Computed values

ordered Zr0.5Ti0.5Te2 (No. 10), uniaxial [001] strain of -2% by HSE06+D3(BJ) (remark: doubtful) -> near-Fermi-level density of states (DOS, window half-width ≈ 0.2 eV) 0.243 states/eV per atom
Zr6WPt (I4/mmm), -1.6% uniaxial strain along [110] by GGA-PBEsol -> near-Fermi-level density of states (DOS, window half-width ≈ 0.2 eV) 1.075 states/eV per atom, energy relative to the unstrained structure 2.282 meV per atom, uniaxial stress (tension positive) -2.293 GPa
NiAs-type ScTe, +2% (11-20) biaxial strain by r²SCAN -> near-Fermi-level density of states (DOS, window half-width ≈ 0.2 eV) 0.807 states/eV per atom, mean magnitude of the group velocity on the Fermi surface 2.976 10⁵ m/s, energy relative to the unstrained structure 7.624 meV per atom, mean in-plane stress (negative in compression) 2.366 GPa
ZrAuCu4 (F-43m) by GGA-PBEsol -> near-Fermi-level density of states (DOS, window half-width ≈ 0.2 eV) 0.560 states/eV per atom, intraband plasma frequency ω_p (isotropic average) 4.122 eV, bulk resistivity × MFP, directional mean 10.83 10⁻¹⁶ Ω m²
Sr2MgAu (No. 160) by DFT-LDA -> near-Fermi-level density of states (DOS, window half-width ≈ 0.2 eV) 0.704 states/eV per atom, mean magnitude of the group velocity on the Fermi surface 4.482 10⁵ m/s
MgLa2 (No. 63) by rev-vdW-DF2 -> near-Fermi-level density of states (DOS, window half-width ≈ 0.2 eV) 1.094 states/eV per atom
HfTe (No. 186) by SCAN (remark: doubtful: the k-mesh, or the interpolation on it, may be too coarse) -> near-Fermi-level density of states (DOS, window half-width ≈ 0.2 eV) 0.609 states/eV per atom, mean magnitude of the group velocity on the Fermi surface 1.892 10⁵ m/s
YAuNiGe2 (No. 119) by HSE03 -> near-Fermi-level density of states (DOS, window half-width ≈ 0.2 eV) 0.315 states/eV per atom
K2NaAgF6 (No. 225) by WC (remark: doubtful: a missing or small moment may come from starting with too little spin, or none) -> near-Fermi-level density of states (DOS, window half-width ≈ 0.2 eV) 0.894 states/eV per atom
Hf2WPd (No. 123), uniaxial [110] strain of +4.5% by rev-vdW-DF2 -> near-Fermi-level density of states (DOS, window half-width ≈ 0.2 eV) 0.736 states/eV per atom, mean magnitude of the group velocity on the Fermi surface 4.018 10⁵ m/s, energy relative to the unstrained structure 20.34 meV per atom, uniaxial stress (tension positive) 7.550 GPa
AgTaPt2 (No. 25) by GGA-PBEsol -> near-Fermi-level density of states (DOS, window half-width ≈ 0.2 eV) 0.567 states/eV per atom, mean magnitude of the group velocity on the Fermi surface 5.284 10⁵ m/s, shear modulus (VRH average) 77.37 GPa, modulus of elasticity (Hill average) 209.3 GPa, intraband plasma frequency ω_p (isotropic average) 5.545 eV, bulk resistivity × MFP, directional mean 9.778 10⁻¹⁶ Ω m²
Ta3ZrW2 (No. 123) by optB86b-vdW -> near-Fermi-level density of states (DOS, window half-width ≈ 0.2 eV) 0.985 states/eV per atom
MnZnGe (P4/nmm) by DFT-LDA (remark: not the ground state) -> near-Fermi-level density of states (DOS, window half-width ≈ 0.2 eV) 0.663 states/eV per atom, spin polarisation near the Fermi level -23.71 %, maximum spin magnetic moment on a single atom 2.128 μB
CaYCuAl (F-43m), on the lattice of CaYCuGa by r²SCAN -> near-Fermi-level density of states (DOS, window half-width ≈ 0.2 eV) 0.539 states/eV per atom, mean magnitude of the group velocity on the Fermi surface 5.227 10⁵ m/s, intraband plasma frequency ω_p (isotropic average) 4.743 eV, bulk resistivity × MFP, directional mean 12.82 10⁻¹⁶ Ω m²
CoGa2 (No. 123), +2% (110) biaxial strain by GGA-PBEsol -> near-Fermi-level density of states (DOS, window half-width ≈ 0.2 eV) 0.557 states/eV per atom, mean magnitude of the group velocity on the Fermi surface 5.186 10⁵ m/s, intraband plasma frequency ω_p (isotropic average) 5.753 eV, bulk resistivity × MFP, directional mean 9.254 10⁻¹⁶ Ω m², energy relative to the unstrained structure 8.409 meV per atom, mean in-plane stress (negative in compression) 4.526 GPa
HfTiTaPd (No. 99) by MS2 -> near-Fermi-level density of states (DOS, window half-width ≈ 0.2 eV) 0.856 states/eV per atom, mean magnitude of the group velocity on the Fermi surface 4.032 10⁵ m/s